Simulation summary

- Ga4PAs2Sb (Pmm2, no. 25): r²SCAN volume 23 Å³ per atom
- Ni2BaP2 (I4/mmm, no. 139), at 4.5 GPa: r²SCAN volume 17 Å³ per atom
- CaLaAuCu (P3m1): optPBE-vdW volume 27 Å³ per atom
- BaKSb (P63/mmc, no. 194): LDA volume 36 Å³ per atom
- Ga2AlPd3O6 (C2/m, no. 12): GGA-PBEsol volume 11 Å³ per atom
- ScAg2GaS4 (I-4): r²SCAN volume 23 Å³ per atom
- MoWAl2 (Fm-3m, no. 225): r²SCAN volume 15 Å³ per atom
- HfSeH2 (R-3m, no. 166), -3% biaxial strain in the (0001) plane: vdW-DF3-opt1 volume 12 Å³ per atom
- B2AsSb (R3m), +1.6% biaxial strain in the (0001) plane: GGA-PBEsol volume 16 Å³ per atom
- Hg2Cd3Se5 (I-4m2, no. 119), +1% uniaxial strain along [100]: r²SCAN volume 29 Å³ per atom
- BiEr2N2 (I4/mmm, no. 139): LDA+U volume 18 Å³ per atom
- AuLaSO2 (P21, no. 4), -3.6% biaxial strain in the (001) plane: HSE volume 19 Å³ per atom
- LiMg5 (P-62m, no. 189): GGA-PBEsol volume 22 Å³ per atom
- Ga4Te3Se3 (P1, no. 1): GGA-PBEsol volume 28 Å³ per atom
- ZnHgMg2Te4 (Pmm2, no. 25): B1WC volume 32 Å³ per atom
- HgCd2SeTe2 (Imm2, no. 44): GGA-PBEsol volume 32 Å³ per atom